Calculated properties

w-aluminum nitride, point defect Tc_Al, charge -1, spin 5/2, about C3v symmetry, nucleus: N with 3 Al at 1.84 to 1.85 Å and 1 Tc at 2.14 Å, 2.14 Å from the atom with the most spin by r2SCAN on HSE06 geometries (remark: in a test radical the isotropic part was over 25% off the all-electron value) → ¹⁴N Fermi contact hyperfine constant 2.80 MHz, ¹⁴N anisotropic hyperfine constant b (A∥ = a + 2b) -0.01 MHz